{"compound": "germanium ditelluride", "space_group": "Fdd2", "method": "DFT-r2SCAN", "remark": "without LO-TO splitting", "top optical phonon [cm⁻¹]": 259}
{"compound": "Ti5MoCo4", "space_group": "P4/mmm", "system": "-1.5% biaxial strain in the (110) plane", "method": "MACE-MPA-0 (machine-learned potential)", "remark": "without LO-TO splitting", "top optical phonon [cm⁻¹]": 321}